compound; space group; case; experiment; method; result
BN; F-43m; -0.5% biaxial strain in the (001) plane; "BN (zincblende, F-43m): electron mobility = 200 cm²/(V s) (n-type, highest achieved, donor density 6e16 cm-3); unstrained BN (cubic, F-43m): hole mobility = 500 cm²/(V s) (300 K)"; PBEsol on HSE06 bands + spin-orbit coupling; "electron mobility averaged over all directions at 300 K 1215 cm²/Vs; average electron mobility in the strained plane at 300 K 1058 cm²/Vs; out-of-plane component of the electron mobility μn under in-plane strain (300 K) 1531 cm²/Vs; hole mobility μh at 300 K (averaged over directions) 402.0 cm²/Vs; ⟨μh⟩ in the strained plane (300 K) 390.4 cm²/Vs"
wurtzite ZnO; P63mc; +1% biaxial strain in the (0001) plane; unstrained ZnO (adamantine, P63mc): electron mobility = 200 cm²/(V s) (300 K, Hall mobility); PBEsol on HSE06 bands + spin-orbit coupling; "electron mobility averaged over all directions at 300 K 297.8 cm²/Vs; average electron mobility in the strained plane at 300 K 326.9 cm²/Vs; out-of-plane component of the electron mobility μn under in-plane strain (300 K) 239.4 cm²/Vs"